DFT results

## bare Ir(111), MoO2Cl2 adsorbed, 1.02 nm² cell, gas at 10 Pa
transition-state theory on optB88-vdW//r2SCAN+rVV10 results
remark: not checked against measurements; the adsorbed molecule has a nearly broken bond
log10 of the equilibrium fractional coverage by the intact molecule at 250 °C, ignoring reactions: 0.0

## gas-phase dissociative ionization e⁻ + Hf(OMe)3 → Hf(OMe)2⁺ + OCH3 + 2 e⁻
r2SCAN-D4//ωB97X-D3(BJ) results
remark: not checked against measurements
thermodynamic threshold energy at 0 K: 10.92 eV

## the aqueous cleavage of the Si-C bond of SiF3-CH3 (a cluster model of a low-k organosilicate) by OH⁻, 6 further explicit waters, etchant at 1 mol/L, an alternative to the lowest path found, associative path
LC-ωPBE-D3(BJ)/SMD//B3LYP-D4 results
remark: this method missed its lab check
activation free energy at 25 °C (largest rise from the reactants or any earlier minimum): 139.6 kJ mol⁻¹

## gas-phase dissociative electron attachment e⁻ + InH2Me → InH2 + CH3⁻
B2GP-PLYP-D3(BJ)//ωB97X-D3(BJ) results
remark: not checked against measurements
thermodynamic threshold energy at 0 K: 2.73 eV

## a shorted capacitor of polar (Pca21) Hf0.5Zr0.5O2 (111) between Ru(0001) electrodes, 6 cation planes thick, ordered alloy, hcp Ru strained to fit the film, abrupt single-domain model, polarization counted from cubic fluorite, with 1 O added for each outermost cation at its top interface, polarized away from the top interface, at the interface that the polarization points away from
r2SCAN+rVV10 results
remark: not checked against measurements; the film reconstructed here
distance along the interface normal from the film's last cations to the 1st electrode layer: 3.58 Å
buckling of the first electrode layer: 0.16 Å
QTAIM charge per unit area on the closer half of the electrode: 7.83 e/nm²
mean QTAIM charge of the outermost O atoms in the film: -1.06 e
max. height of film O above the film's terminating cation layer: 2.40 Å

## SiHCl3 adsorbed on silicon (100)-(2×1) terminated with one H per dimer atom, coverage 0.85 × 10¹⁴ cm⁻², molecular state
r2SCAN+rVV10 results
net atoms-in-molecules (Bader) charge on the adsorbate: -0.02 e
change in vacuum level on adsorption: 0.19 eV

## beta-Si3N4 (space group P63/m), B on Si's site next to P on Si's site, charge -1, spin 1/2, about C1 symmetry
r2SCAN on HSE06 geometries results
remark: this charge is never the stable one
combined contribution of all boron atoms to the net spin magnetisation: 0.06 electrons
combined contribution of all nitrogen atoms to the net spin magnetisation: 0.36 electrons
combined contribution of all phosphorus atoms to the net spin magnetisation: 0.36 electrons
combined contribution of all silicon atoms to the net spin magnetisation: 0.22 electrons

## N–K pair (neutral atoms, isolated), lowest electronic state found, unrestricted calculation
scalar-relativistic MP2 results
remark: unlike r2SCAN's
net number of unpaired spins at a separation of 0.15 Å: 0.00
net number of unpaired spins at a separation of 0.2 Å: 0.00
net number of unpaired spins at a separation of 0.25 Å: 0.00
net number of unpaired spins at a separation of 0.3 Å: 0.00

## amorphous In-Ga-Zn oxide (In:Ga:Zn = 1:1:4), O atom (bonded to 1 In, 1 Ga and 1 Zn; 2.72 Å from the defect) at an O vacancy holding one H (charge -1; as H on metal; the missing O was bonded to 1 Ga and 2 Zn; nearest metals Ga at 1.9 Å, Zn at 2.0 Å, Zn at 2.5 Å, Zn at 3.5 Å and Zn at 3.6 Å)
r²SCAN results
remark: such values missed their lab check; a learned potential made the glass; metals trap two of the electrons, and in HSE06 such forms are almost never as stable as charge +1; includes a lasting rearrangement of the glass
¹⁷O NMR quadrupolar coupling parameter C_Q: 5.28 MHz
quadrupole asymmetry parameter η: 0.61

## α-quartz silicon(IV) oxide, B-C pair (B(Si)–C(Si)), charge 0, spin 1/2, about C1 symmetry, nucleus: Si with 4 O at 1.61 to 1.62 Å, 4.08 Å from the atom with the most spin
PBEsol on HSE06 geometries results
net unpaired spin inside the atomic Voronoi polyhedron: 0.002 electrons

## polar orthorhombic (Pca21) HfO2 with Ba on 3.12% of the cation sites and compensating vacancies on 1.56% of the O sites, coherently strained (001) film, +1% biaxial, disorder represented by one Hf31BaO63 quasirandom cell, single ferroelectric domain, 1-axis long, 3-axis parallel to the fluorite-referenced polarization
r²SCAN results
remark: not checked against measurements
C44: 89 GPa
C55: 74 GPa
C66: 110 GPa

## MoO2Cl2* + AlH3* → AlH3Cl* + MoO2Cl* on Mo(110)
rev-vdW-DF2 results
remark: this method puts whole depositions too far uphill; a bond is so stretched that an adsorbate may be little more than its pieces
ΔE of reaction with adsorbates at infinite separation: 0.12 eV